Calculated properties

LAK ΔSCF on r²SCAN geometries run on a-InGaZnO4 model prepared by cooling at 3 K/ps, O atom (of a hydroxyl; neighbours Zn at 1.99 Å (which has 5 O), Zn at 2.00 Å (4 O), In at 2.24 Å (7 O); H at 0.984 Å; 0.98 Å from the defect) at interstitial H (charge -1; as a hydroxyl; nearest metals Ga at 2.4 Å, Zn at 2.5 Å, Zn at 2.6 Å, In at 2.7 Å and In at 2.8 Å) (remark: a learned potential made the glass; metals trap two of the electrons, and in HSE06 such forms are almost never as stable as charge +1; includes a lasting rearrangement of the glass; without the cell's charged background, about 0.2 eV higher per unit of positive charge) finished: E_B(O 1s) − ⟨E_B(O 1s, defect-free film)⟩ = 1.11 eV